| compound | space group | method | density [g/cm³] | mean distance to the nearest neighbour [Å] | lattice constant a [Å] | lattice constant b [Å] | lattice constant c [Å] | β of the conventional cell [°] |
|---|---|---|---|---|---|---|---|---|
| ZrNaAsO5 | C2/c | r²SCAN | 4.112 | 1.837 | 7.015 | 9.042 | 7.524 | 114.4 |